First-principles data

According to DFT (LDA), a neutral N vacancy in HfTiN2 (P-6m2) (36-atom cell, from the pure elements) (remark: doubtful: it includes the strain energy of another functional's geometry) has a defect formation enthalpy ΔH_f of 4.35 eV. At the MACE-MPA-0 (machine-learned potential) level, a neutral Te vacancy in Ba2OTe (C2/m) (under +0.75% of biaxial strain in the (11-20) plane (on the ordered crystal's own axes), 36-atom cell, from the pure elements) shows a defect formation enthalpy ΔH_f of 2.22 eV.